Simulation summary

AlIr2Mo12Pt (space group No. 25), neutral Ir antisite on the Mo site (next to 3 Ir, 10 Mo and 1 Pt), 32-atom cell, from the pure elements | HSE06 (remark: doubtful: it includes the strain energy of another functional's geometry) | ΔEf -0.30 eV
Al4As3Ga4P5 (space group No. 25), neutral As self-interstitial, 32-atom cell, from the pure elements | PBEsol (remark: doubtful: the cell, or its vacuum, may be too small for this result) | ΔEf 2.99 eV
B2CoMg2Rh5 (space group No. 127), neutral B antisite on the Rh site (14-fold site), 40-atom cell, from the pure elements | optPBE-vdW (remark: doubtful: it includes the strain energy of another functional's geometry) | ΔEf 1.84 eV
K2NaBi (space group P63/mmc), neutral K vacancy, 32-atom cell, from the pure elements | r²SCAN | ΔEf 1.35 eV
CGe3Si6 (space group No. 44), neutral C antisite on the Ge site (site 2 of 3), 50-atom cell, from the pure elements | BEEF-vdW (remark: doubtful: it includes the strain energy of another functional's geometry) | ΔEf 0.19 eV
RbFeSe2 (space group C2/c), neutral Fe vacancy, 32-atom cell, from the pure elements | MACE-MPA-0 (machine-learned potential) | ΔEf 1.33 eV
scheelite-type YVO4 (space group I41/a), neutral Y-on-V antisite, 24-atom cell, from the pure elements | OFR2 (remark: doubtful: it includes the strain energy of another functional's geometry) | ΔEf 3.09 eV
Pd7Sb2Sn (space group No. 139), neutral missing Pd atom (10-fold site), 30-atom cell, from the pure elements | PBEsol | ΔEf 1.26 eV